tetragonal BaIrRhB2 (100) surface in I-4m2, thickness t = 5.8 Å | r²SCAN+SOC | vacuum work function 3.75 eV
tetragonal RuRhGa2 in P4/mmm, neutral rhodium vacancy, calculated in a cell of 32 atoms | r²SCAN | average outward displacement of the defect's nearest neighbors -0.053 angstrom | maximum host-atom displacement 0.053 angstrom
tetragonal Ga2GeTe (110) surface in I-42d, thickness t = 16.8 Å | r²SCAN+rVV10 | electron affinity 4.02 eV
monoclinic Cu2CdSnSeTe3 in Cm | HSE06 (remark: doubtful: it includes the strain energy of another functional's geometry) | E_form -0.38 eV/atom
trigonal Zr2Pt2SSe7 in P3m1, bismuth dopant on a selenium site (site 3 of 7), 1/21 substitution | optB88-vdW (remark: doubtful: it includes the strain energy of another functional's geometry) | energy of substitution 2.67 eV
hexagonal Zr3Pd2NiAl3 in P-62m | MACE-MPA-0 (machine-learned potential) (remark: doubtful: it relaxed to a cell whose proportions differ from the given one's by over 8%) | E_form -0.73 eV/atom
cubic TiPdZn2 in F-43m, neutral zinc vacancy (next to 4 Pd and 4 Zn), calculated in a cell of 32 atoms | MS-B86bl | DOS within ~0.4 eV of E_F 0.524 states/eV per atom
monoclinic Ag2AsS3 in Cm, selenium dopant on a sulfur site (next to 2 Ag and 2 As), 1/15 substitution | PBEsol | energy of substitution 0.07 eV
trigonal Y2ZrRh3 in P-3m1 | HSE06 (remark: doubtful: it includes the strain energy of another functional's geometry) | E_form -0.99 eV/atom
tetragonal WMo2O6 (100) surface in P42/mnm, thickness t = 4.9 Å | HSE03 | calculated electronic band gap 0.00 eV
Zn7S5Te2 in P1 | PBEsol | calculated largest spacing between adjacent energy levels near the Fermi level 0.881 eV | calculated energy gap between occupied and unoccupied states 0.881 eV
orthorhombic TaPd2 (100) surface in Immm, thickness t = 4.3 Å | rev-vdW-DF2 | vacuum work function 4.68 eV
rhombohedral SrNiAl2 in R-3m | PBEsol | Θ_D (elastic) 360.1 K
monoclinic In5GaAsPSb4 in Cm | N12 | E_form -0.07 eV/atom
monoclinic LaPbO2Cl in P21/m | HSE12 | calculated E_g (direct) 4.712 eV
Pt4S3Se5, bismuth dopant on a platinum site (site 4 of 4) in a sheet, with 25% bismuth | LAK (remark: doubtful) | vacuum work function 5.29 eV
tetragonal FePdNi (100) surface in I4mm, thickness t = 3.9 Å | PBEsol | magnetic moment per atom 1.36 μ_B/atom
monoclinic Ti3SiO8 in Pm | HSE06 | lattice parameter a 5.767 angstrom | b-axis lattice constant 3.681 angstrom | c lattice constant 8.652 angstrom
tetragonal Cu6InO8 in I4/mmm, sulfur dopant on an oxygen site, 1/16 substitution | r²SCAN | energy of substitution 2.39 eV
half-Heusler TiPtGe in F-43m, Ta substituting for Ge, 1 in 8 | r²SCANh | calculated largest spacing between adjacent energy levels near the Fermi level 0.647 eV | calculated energy gap between occupied and unoccupied states 0.000 eV | total spin magnetic moment of the cell 1 Bohr magnetons | max. atomic spin moment m_s 0.209 Bohr magnetons
orthorhombic CrSn2 in Fddd | PET-OMat-S (machine-learned potential) (remark: not the ground state; doubtful: it relaxed to a cell whose proportions differ from the given one's by over 8%) | E_form 0.33 eV/atom
rhombohedral VB3 (11-20) surface in R-3m, thickness t = 7.3 Å | HSEsol | vacuum work function 4.91 eV
tetragonal CsK2AsO4 (100) surface in I-42m, thickness t = 12.7 Å | HSE06 | electron affinity 1.65 eV
hexagonal LaGa3 in P63/mmc, neutral gallium vacancy, 24-site supercell, μ_Ga at the Ga-rich limit | vdW-DF3-opt2 (remark: doubtful: it includes the strain energy of another functional's geometry) | formation enthalpy 1.41 eV